Computed values

We ran Stillinger-Weber (force field) on Hg3STe2 (100) (space group Cmc21) (13.4 Å film) and found that its surface energy is 0.45 J/m².

We ran HISS on the (11-20) facet of Cs3K2AuAs2 (cesium potassium gold arsenide) (space group R-3m) (6.0 Å film) (remark: doubtful: it includes the strain energy of another functional's geometry) and found that its surface energy is 0.20 J/m².

We ran r2SCAN meta-GGA on intermetallic Ti2Co7 (001) (space group Fmmm) (17.4 Å film) (remark: doubtful) and found that its surface energy is 2.46 J/m².

When intermetallic Mg3RhPt2 (10-10) (space group P-3m1) (11.4 Å film) is calculated with optPBE-vdW (remark: doubtful: it includes the strain energy of another functional's geometry), the surface energy is 1.77 J/m².

When ordered Mg0.5Cd0.5Te (010) (space group C2/m) (10.5 Å film) is calculated with r²SCAN+D4+SOC (remark: doubtful: it includes the strain energy of another functional's geometry), the surface energy is 0.59 J/m².

When In3Al2N2P3 (010) (space group Imm2) (5.8 Å film) is calculated with r²SCAN+rVV10, the surface energy is 1.24 J/m².

We ran r2SCAN meta-GGA on the (010) surface of YbBr2 (space group Pnnm) (10.1 Å film) and found that its surface energy is 0.30 J/m².

We ran BEEF-vdW on YAlCO (11-20) (space group P63mc) (6.9 Å film) (remark: doubtful: it includes the strain energy of another functional's geometry) and found that its surface energy is 1.65 J/m².

When intermetallic ScInAl (11-20) (space group P-6m2) (7.0 Å film) is calculated with PET-OMat-S (machine-learned potential), the surface energy is 0.83 J/m².

We ran HSE06 hybrid DFT on the (010) facet of Cs2AgNbS4 (cesium silver niobium sulfide) (space group Fddd) (10.6 Å film) and found that its surface energy is 0.20 J/m².

When intermetallic Mg3Y3AuCu2 (10-10) (space group P-62m) (19.2 Å film) is calculated with rev-vdW-DF2 (remark: doubtful: it includes the strain energy of another functional's geometry), the surface energy is 1.29 J/m².

We ran r2SCAN meta-GGA on Nb2SC MAX phase (11-20) (space group P63/mmc) (8.2 Å film) and found that its surface energy is 2.06 J/m².